When a Tc atom occupying an Al lattice site in α-Al2O3 [No. 167] (+3 charge state, S = 1/2, symmetry close to C1) is calculated with DFT-HSE06, the summed spin population Σρ(Al) is 0.02 electrons, the summed spin population Σρ(O) is 0.22 electrons and the summed spin population Σρ(Tc) is 0.76 electrons.